According to r2SCAN, Al as a dilute alloying solute in CrB-type vanadium monoboride has an enthalpy of solution of Al substituting for V of 0.83 eV, a solution energy of Al on the V site at saturation of 0.88 eV, a ΔV per Al-for-V substitution of 0.9 Å^3 and a binding energy between a vacancy and substitutional aluminum on the vanadium site of 0.48 eV.